DFT results

Crystal & System & Theory & Remark & Nearest surface Mo distance from adsorbate C [Å] & Nearest surface Mo distance from adsorbate H [Å] & Nearest surface Mo distance from adsorbate O [Å] & Intra-adsorbate C–H bond length [Å] & Intra-adsorbate C–O bond length [Å] & Intra-adsorbate O–H bond length [Å] \\
\hline
CHOH adsorbed on the Mo(321) surface precovered with 3.0 × 10^14 (CH3)3CN/cm² & 1.67 nm² cell & rev-vdW-DF2 & the layer rearranges into a lower form than its reference; the search may have missed a lower arrangement of the layer & 2.14 & 1.91 & 2.36 & 1.27 & 1.47 & 0.98 \\